Compound; Space group; Case; Theory; Number of surviving Al vacancies; Number of surviving Sb vacancies; Final N_int + N_off-site + N_antisite; Number of same-species replacements; Final distance of the primary recoil atom from its original lattice site [Å]
AlSb (aluminum antimonide); F-43m, #216; lattice Sb atom given an initial recoil energy, one simulation of a primary knock-on atom with 4 bonds to aluminum, 0 K cell of 144 atoms, launched with 13.1 eV roughly 3° off [100] and 52° from head-on toward a bonded neighbor, launch line passing 2.0 Å from the aluminum atom 4.7 Å ahead; r²SCAN molecular dynamics; 0.00; 1; 2; 0.00; 5.3